First-principles data

isolated W adatom on Al(111) with 25% Ta in the top layer; RPBE (remark: the same calculation in r2SCAN+rVV10 missed its lab check on metal adatoms; the adatom is metastable, as it's lower once it enters or rearranges the surface; the added element's arrangement is assumed); atomic adsorption energy with respect to the isolated atom (negative means binding) -4.047 eV
isolated W adatom on Ta(110) with 25% Ir in the top layer; DFT (PBEsol) (remark: the same calculation in r2SCAN+rVV10 missed its lab check on metal adatoms; the added element's arrangement is assumed); atomic adsorption energy with respect to the isolated atom (negative means binding) -7.366 eV
one adsorbed Cr atom on the bare (110) surface of InAs; DFT (PBEsol) (remark: the same calculation in r2SCAN+rVV10 missed its lab check on metal adatoms; the adatom is metastable, as it's lower once it enters or rearranges the surface; it lies within the top layers, so is no ordinary adatom); atomic adsorption energy with respect to the isolated atom (negative means binding) -2.582 eV
single Cr atom adsorbed on Cu(110); r2SCAN+rVV10 (remark: this method missed its lab check on metal adatoms); atomic adsorption energy with respect to the isolated atom (negative means binding) -2.763 eV
single Os atom adsorbed on Pt(100); DFT (PBEsol) (remark: the same calculation in r2SCAN+rVV10 missed its lab check on metal adatoms; the adatom is metastable, as it's lower once it enters or rearranges the surface); atomic adsorption energy with respect to the isolated atom (negative means binding) -7.287 eV
single W atom adsorbed on Nb(100); r2SCAN+rVV10 (remark: this method missed its lab check on metal adatoms); atomic adsorption energy with respect to the isolated atom (negative means binding) -7.420 eV
a single Sn adatom on monolayer 1T-HfS2; DFT (PBEsol) (remark: the same calculation in r2SCAN+rVV10 missed its lab check on metal adatoms); atomic adsorption energy with respect to the isolated atom (negative means binding) -2.678 eV
a single Ta adatom on bare GaN(10-10); rev-vdW-DF2 (remark: the same calculation in r2SCAN+rVV10 missed its lab check on metal adatoms; the adatom is metastable, as it's lower once it enters or rearranges the surface); atomic adsorption energy with respect to the isolated atom (negative means binding) -6.280 eV
single W atom adsorbed on Ir(111) at a biaxial strain of −1.5%; r2SCAN+rVV10 (remark: this method missed its lab check on metal adatoms); atomic adsorption energy with respect to the isolated atom (negative means binding) -6.413 eV
single O atom adsorbed on Ag(110); RPBE (remark: not checked against measurements); atomic adsorption energy with respect to the isolated atom (negative means binding) -3.096 eV
single adatom of Si on a one-layer-thick WS<sub>2</sub> sheet; rev-vdW-DF2 (remark: not checked against measurements); atomic adsorption energy with respect to the isolated atom (negative means binding) -1.329 eV
isolated Mn atom on F–Si(111) with one F bonded to every outermost Si atom; DFT (PBEsol) (remark: the same calculation in r2SCAN+rVV10 missed its lab check on metal adatoms; functionals disagree on its spin; an idealized termination); atomic adsorption energy with respect to the isolated atom (negative means binding) -1.350 eV
isolated Hf atom on Ru(0001) precovered with 1 ML of fcc-site H; rev-vdW-DF2 (remark: the same calculation in r2SCAN+rVV10 missed its lab check on metal adatoms; the adatom is metastable, as it's lower once it enters or rearranges the surface); atomic adsorption energy with respect to the isolated atom (negative means binding) -5.676 eV
individual chromium adatom on the surface of monolayer 1T-ZrS<sub>2</sub>; rev-vdW-DF2 (remark: the same calculation in r2SCAN+rVV10 missed its lab check on metal adatoms; a closer site of lower spin may have been missed); atomic adsorption energy with respect to the isolated atom (negative means binding) -3.064 eV
a single In adatom on Rh(100); RPBE (remark: the same calculation in r2SCAN+rVV10 missed its lab check on metal adatoms); atomic adsorption energy with respect to the isolated atom (negative means binding) -3.283 eV
single Ag atom adsorbed on Ti(0001) at a biaxial strain of −1.5%; r2SCAN+rVV10 (remark: this method missed its lab check on metal adatoms); atomic adsorption energy with respect to the isolated atom (negative means binding) -3.040 eV